{"compound": "NiTe2 (nickel ditelluride)", "space_group": "Pa-3", "system": "Cr(Ni) center, 1 in 8", "method": "r2SCAN", "remark": "doubtful", "substitution energy E_sub [eV]": 0.0}
{"compound": "Si2C3", "space_group": "C2/m", "method": "PBEsol", "smallest interatomic separation [Å]": 1.601}
{"compound": "SrAlGeH", "space_group": "P3m1", "system": "(11-20) slab, 6.4 Å film", "method": "PET-OMAD-S (machine-learned potential)", "surface formation energy [J m-2]": 1.0}
{"compound": "ordered Sn0.125Si0.375Ge0.5", "space_group": "C2", "system": "Ga(Si) center (site 3 of 3), 1 in 12", "method": "PET-OMAD-S (machine-learned potential)", "substitution energy E_sub [eV]": -0.1}
{"compound": "GeSc2SeTe3", "space_group": "Imm2", "method": "optB86b-vdW", "calculated lowest direct bandgap [eV]": 0.404}
{"compound": "VMoS2Se2", "space_group": "P-6m2", "system": "Vac(Se)[0] center, 24-atom cell", "method": "MS2", "density of electronic states g(E) within roughly 0.4 eV on either side of the Fermi level [states/eV per atom]": 0.217, "spin polarization near the Fermi level [%]": -7.19, "net μ_spin per cell [μ_B]": 0.506, "highest spin magnetic moment among all atomic sites [μ_B]": 0.305}
{"compound": "rock-salt caesium fluoride", "system": "(110) slab, 12.6 Å film", "method": "HSE06@PBE", "calculated lowest direct bandgap [eV]": 6.199}
{"compound": "PtAu", "space_group": "P4/mmm", "method": "WC", "calculated band-gap energy [eV]": 0.0, "measured": "Au0.5Pt0.5 (alloy): band gap = 0 eV (metallic, no gap)"}
{"compound": "NbMo", "space_group": "Cmmm", "system": "(010) slab, 4.5 Å film", "method": "PBEsol", "vacuum work function [eV]": 4.6}
{"compound": "PbSbS2Br", "space_group": "C2/m", "method": "r²SCAN+rVV10", "calculated largest gap near E_F [eV]": 1.403, "calculated E_LUMO − E_HOMO [eV]": 1.403}
{"compound": "ordered GaSe0.25S0.75", "space_group": "P3m1", "system": "C(Ga) center (site 2 of 4), 1 in 16", "method": "PBE+D3(BJ)", "remark": "doubtful: the moment doesn't fit the electron count, so bands are partly filled on this k-mesh", "net μ_spin per cell [μ_B]": 0.556, "highest spin magnetic moment among all atomic sites [μ_B]": 0.048}
{"compound": "NbZn3", "system": "(111) film, about 9 Å thick, with Cd for the outermost Zn", "method": "LDA", "density of electronic states g(E) within roughly 0.2 eV on either side of the Fermi level [states/eV per atom]": 0.724}